crystal & system & method & remark & acid dissociation exponent at 25 °C \\
\hline
acid dissociation [WO2(C2H4O2)(OH)2(H2O)] ⇌ [WO2(C2H3O2)(OH)2(H2O)]⁻ + H⁺ in water & ligand, in any protonation state: acetate & ωB97M-V/SMD//B3LYP-D4 with 12 explicit outer waters plus a DLPNO-CCSD(T) correction found without them & the same calculation in ωB97M-V/SMD missed its lab check; the method's mean absolute error on like measurements is 1.9 log units & 1.4 \\